Computed values

We ran PBEsol on rescaled r²SCAN geometries on B at a vacancy trap on the Ti sublattice of Ti$_{2}$AlN [P6$_{3}$/mmc, No. 194] (B coordinated by 4 Al and 5 Ti, one Al atom displaced from its own site onto the Ti sublattice) (remark: not checked against measurements) and found that its interstitial B–vacancy binding energy without zero-point correction (positive = attractive) is 0.65 eV and its zero-point-corrected vacancy binding energy E$_{bind}$ of interstitial B (ZPE from r2SCAN, positive when binding is favorable) is 0.68 eV.